First-principles data

HSE06 hybrid DFT run on SnZrTiC (P63mc), using the ScZrSnC cell parameters finished: DOS near E_F (about ±0.2 eV) = 0.392 states/eV per atom
r2SCAN meta-GGA run on orthorhombic ZnGeN2 (Pna21), under biaxial strain of +2.25% in the (001) plane, other dimensions fixed finished: softest optical mode frequency at q = 0 (negative if unstable) = 129.8 cm-1, one-third of the trace of the high-frequency dielectric tensor = 5.693, directionally averaged long-wavelength refractive index = 2.386; vs observed: ZnGeN2 (Pna21): refractive index = 2.34 (film, at 632.8 nm, in the basal plane, TM guided mode, assumed to be n_y)
SG4 run on MoWTaNb (Cmm2) finished: volume = 16.4 Å3/atom
HSE06+D3 run on VYS4 (P-1), at 3 gigapascals finished: unit-cell parameter a = 6.382 angstrom, lattice constant b = 6.450 angstrom, lattice constant c = 6.518 angstrom, ρ_calc = 3.362 g/cc, ⟨d_NN⟩ = 2.206 angstrom, minimum first-shell distance around V = 2.071 angstrom